Calculated properties

surface step SiH3SiH2SiH2(ads) → SiH3SiH2(ads) + SiH2(ads) on CsCl-structured RuSi(110) with mixed Ru/Si termination; harmonic transition-state theory on RPBE//rev-vdW-DF2 (remark: a bond is so stretched that an adsorbate may be little more than its pieces; the barrier may be too low, as DFT didn't follow the whole path); lg(k_rev/s⁻¹) at 300 °C, site-normalised, unit coverages: 6.3